Computed values

According to SevenNet-l3i5+D3(BJ) (machine-learned potential), CdFO2Sb (space group P21/m, #11) (remark: without LO-TO splitting) has a highest Γ-point phonon frequency of 637 cm⁻¹.

At the PET-OMat-S (machine-learned potential) level, Ru3Cu2Si5 (space group R-3m) (remark: without LO-TO splitting) shows a highest Γ-point phonon frequency of 317 cm⁻¹.

According to EAM (force field), AuMoPt (space group Cmmm, #65) (remark: without LO-TO splitting) has a highest Γ-point phonon frequency of 179 cm⁻¹.

According to PET-OMat-S (machine-learned potential), Cd2Cu5S7 (space group R3m, #160) (remark: without LO-TO splitting) has a highest Γ-point phonon frequency of 324 cm⁻¹.

At the PET-MAD-S 1.6 (machine-learned potential) level, BGaMgSSe2Te (space group P1, #1) (remark: without LO-TO splitting) shows a highest Γ-point phonon frequency of 613 cm⁻¹.

At the MACE-MPA-0 (machine-learned potential) level, Bi2HgO4 (space group C2/m, #12) (remark: without LO-TO splitting) shows a highest Γ-point phonon frequency of 591 cm⁻¹.

According to r²SCAN, Sr2MgAl7 (space group P-4m2) (remark: without LO-TO splitting) has a highest Γ-point phonon frequency of 367 cm⁻¹.

According to SevenNet-0 (machine-learned potential), Sc4Pd3 (space group R-3m) (remark: without LO-TO splitting) has a highest Γ-point phonon frequency of 175 cm⁻¹.

At the GGA-PBEsol level, ordered CuS0.75Se0.25 (space group P-4m2, #115) (remark: without LO-TO splitting) shows a highest Γ-point phonon frequency of 322 cm⁻¹.

According to DFT-LDA, Bi2LuY (space group P4/mmm, #123) (remark: without LO-TO splitting) has a highest Γ-point phonon frequency of 164 cm⁻¹.

According to MACE-MPA-0 (machine-learned potential), BaPdZn3 (space group Pm-3m) (remark: without LO-TO splitting) has a highest Γ-point phonon frequency of 237 cm⁻¹.

According to PET-OMAD-S (machine-learned potential), a two-dimensional crystal of ordered GeSe0.5Te0.5 (-0.75% equibiaxial in-plane strain) (remark: without LO-TO splitting) has a highest Γ-point phonon frequency of 217 cm⁻¹.

At the EAM (force field) level, Ta3Co4Al (space group P4/mmm) (remark: without LO-TO splitting) shows a highest Γ-point phonon frequency of 317 cm⁻¹.

According to MACE-MPA-0 (machine-learned potential), Ga3Ru5 (space group Cmmm, #65) (remark: without LO-TO splitting) has a highest Γ-point phonon frequency of 214 cm⁻¹.

According to MACE-MPA-0 (machine-learned potential), O6TeW (space group Cmmm, #65) (remark: without LO-TO splitting) has a highest Γ-point phonon frequency of 921 cm⁻¹.

According to GGA-PBEsol, ordered MgSe0.125Te0.875 (space group Pmm2, #25) (remark: without LO-TO splitting) has a highest Γ-point phonon frequency of 288 cm⁻¹.

According to MACE-MPA-0 (machine-learned potential), NiO6VY2 (space group R-3, #148) (remark: without LO-TO splitting) has a highest Γ-point phonon frequency of 697 cm⁻¹.

According to HSE, MgZnS2 (space group P-4m2) (-0.75% biaxial strain in the (001) plane) (remark: without LO-TO splitting) has a highest Γ-point phonon frequency of 354 cm⁻¹.

At the PET-MAD-S 1.6 (machine-learned potential) level, Cu9NTe3 (space group Pm-3m, #221) (remark: without LO-TO splitting) shows a highest Γ-point phonon frequency of 201 cm⁻¹.

At the PET-OMat-S (machine-learned potential) level, WTaMoCo5 (space group Cm) (remark: without LO-TO splitting) shows a highest Γ-point phonon frequency of 266 cm⁻¹.

According to r²SCAN, Co2NbTi3 (space group P4/mmm, #123) (remark: without LO-TO splitting) has a highest Γ-point phonon frequency of 323 cm⁻¹.

According to MACE-MPA-0 (machine-learned potential), AlHf2N5TiW (space group Imm2, #44) (remark: without LO-TO splitting) has a highest Γ-point phonon frequency of 545 cm⁻¹.

At the GGA-PBEsol level, HfN3W2 (space group P21/m, #11) (remark: without LO-TO splitting) shows a highest Γ-point phonon frequency of 672 cm⁻¹.

At the r²SCAN level, IrSi2U (space group Immm, #71) (remark: doubtful; without LO-TO splitting) shows a highest Γ-point phonon frequency of 446 cm⁻¹.

At the PET-OMat-S (machine-learned potential) level, Pt3Rh (space group Pm-3m, #221) (+2.4% biaxial strain parallel to (001)) (remark: without LO-TO splitting) shows a highest Γ-point phonon frequency of 192 cm⁻¹.

According to PET-MAD-S 1.6 (machine-learned potential), SiSnTaZr (space group P3m1, #156) (remark: without LO-TO splitting) has a highest Γ-point phonon frequency of 437 cm⁻¹.

According to PET-OMat-S (machine-learned potential), CuF4Ge (space group C2/c, #15) (remark: without LO-TO splitting) has a highest Γ-point phonon frequency of 480 cm⁻¹.

At the PET-OMAD-S (machine-learned potential) level, LaPdIn (space group P-6m2) (remark: doubtful: it relaxed to a cell whose proportions differ from the given one's by over 8%; without LO-TO splitting) shows a highest Γ-point phonon frequency of 159 cm⁻¹.

At the GFN1-xTB (tight binding) level, Al6As7In2P (space group P3m1, #156) (remark: without LO-TO splitting) shows a highest Γ-point phonon frequency of 412 cm⁻¹.

At the PET-OMAD-S (machine-learned potential) level, AgAu2Sn4 (space group R-3m, #166) (remark: without LO-TO splitting) shows a highest Γ-point phonon frequency of 167 cm⁻¹.

At the GGA-PBEsol level, MgAu2SiSe4 (space group I-42m) (remark: without LO-TO splitting) shows a highest Γ-point phonon frequency of 383 cm⁻¹.

According to PET-OMat-S (machine-learned potential), AgCo3Cu3 (space group I4mm, #107) (remark: without LO-TO splitting) has a highest Γ-point phonon frequency of 246 cm⁻¹.